{"formula": "H diffusion along the coincidence interface of Ir(111) with Ta-terminated WC-type TaN(0001)", "case": "matched at 16:13 surface cells, rotated by 13.9°, TaN strained by 2.7% and 2.7%", "xc": "RPBE", "remark": "the same calculation in r2SCAN missed its lab check; an idealized interface", "relative energy of substitutional H, referenced to the most stable H state there [eV]": 1.40, "energy of interstitial H above the most favourable H configuration there [eV]": 0.00}